NbMoAs4 (Cm), -1.2% [010] uniaxial strain by PET-MAD-S 1.6 (machine-learned potential) => volume 17.7 Å³/atom